DFT results

| formula | case | theory | remark | IR intensity per cell with the field normal to the surface [km/mol] |
|---|---|---|---|---|
| α-cristobalite SiO2(101) surface with 4.9 single silanol groups per nm² | band of the Si-O stretch of OH bonded to Si (mixed with the bend of OH bonded to Si; motion of the slab's own bonds; 5 modes per cell) at the reacting site before the step O-H* + Ir(EtCp)(cod) → O-Ir(cod)* + EtCpH (cod = 1,5-cyclooctadiene), cell area 1.6 nm² | rev-vdW-DF2 | not checked against measurements | 320 |